Simulation summary

Crystal; Space group; System; Functional; Remark; Mean radial displacement of the defect's first coordination shell (positive outward) [angstrom]; Largest host-atom relaxation distance [angstrom]
Sc3Sb2S; P-3m1; neutral S vacancy, 24-atom cell; DFT-r2SCAN; -; 0.066; 0.071
orthorhombic Ba4BiTeO; Cmcm, no. 63; neutral Te monovacancy, periodic cell with 28 atoms; DFT-r2SCAN; -; 0.017; 0.146
orthorhombic TiW2MoAl12; Pmm2, no. 25; neutral Al monovacancy (site 7 of 8), periodic cell with 32 atoms; DFT-r2SCAN; -; -0.052; 0.164
Pb4S2SeTe; R-3m; neutral Pb-on-Te antisite, 32-atom cell; DFT-r2SCAN; -; 0.025; 0.088
triclinic ordered In0.25Al0.75As0.25Sb0.75; P1, no. 1; neutral Al monovacancy (site 2 of 3), periodic cell with 32 atoms; DFT-r2SCAN; -; -0.147; 0.537
trigonal Au3Ag2In4; P3m1, no. 156; neutral Ag on the Au site (next to 1 Ag and 7 In), periodic cell with 36 atoms; DFT-r2SCAN; -; 0.002; 0.016
hexagonal Co7Ge2Si2; P-6m2, no. 187; neutral Co monovacancy (next to 5 Co, 3 Ge and 3 Si), periodic cell with 33 atoms; DFT-r2SCAN; -; -0.050; 0.201
Ti2V11; R-3m; neutral Ti vacancy, 52-atom cell; DFT-r2SCAN; -; 0.014; 0.178
monoclinic Zn3SSeTe; Pm, no. 6; neutral S monovacancy (site 2 of 2), periodic cell with 24 atoms; DFT-HSE06; -; -0.095; 0.743
rhombohedral Hf5Ga2N3; R-3m, no. 166; neutral Ga monovacancy, periodic cell with 40 atoms; DFT-r2SCAN; -; -0.023; 0.071
monoclinic In5AlAs3Sb3; Pm, no. 6; neutral As monovacancy (site 1 of 3), periodic cell with 24 atoms; DFT-r2SCAN; -; -0.159; 0.765
SnSi5C6; Cm; neutral Si vacancy (site 1 of 5), 36-atom cell; DFT-r2SCAN; doubtful: the run may have ended in a false, metastable or unconverged electronic or spin state; 0.203; 0.230